First-principles data

With DFT (LDA), we obtain for a (11-20)-oriented GaRbPH surface in P3m1 (3.9 Å slab) a calculated direct gap Eg,dir of 2.105 eV.